Formula  Symmetry  System  Functional  Remark  Result
Pt4GeSi3  Pm  +1.6% uniaxial strain along [010], other dimensions held  PBE  -  average nearest-neighbour interatomic distance 2.447 Å; minimum distance from Pt to its nearest neighbors 2.416 Å; d_max from Pt to its first coordination shell 3.059 Å
trigonal BaHg2SnO5  P3m1  lattice parameters set to PbHg2SnO5 values  LAK  -  density of states within about 0.2 eV of the Fermi energy 0.420 states/eV per atom
Ru2CoPd  P4/mmm  -  PW91  doubtful  total magnetic moment per atom 0.40 Bohr magnetons per atom
Sr2OSe  R-3m  on the lattice of Sr2OTe  PBE  without LO-TO splitting  top zone-centre optical mode 231 cm⁻¹